Compound  Symmetry  Case  Functional  Remark  Dipolar ⁹³Nb hyperfine coupling T (A∥ = A_iso + 2T) [MHz]
diamond-cubic Ge  #227  substitutional Nb (Nb_Ge), at the measured lattice, charge -1, spin 1, about Td symmetry, nucleus: Nb with 4 Ge at 2.53 Å, part of the defect and with the most spin  DD-PBE0 on HSE06 geometries  transition-metal guests' couplings missed their lab check; the orbital term is left out, and may be large  0.00